Simulation summary

hexagonal Pd2CuSn (P-6m2) by RPBE → heat of formation -0.17 eV/atom
WSnS3Te (P21/m) by rVV10 → heat of formation -0.32 eV/atom
tetragonal Cu2CdPbSe4 (P4mm) by DFT-LDA (remark: doubtful: it includes the strain energy of another functional's geometry) → heat of formation 0.01 eV/atom
MnCoSeTe, free-standing 2D crystal by PET-OMat-S (machine-learned potential) → heat of formation -0.21 eV/atom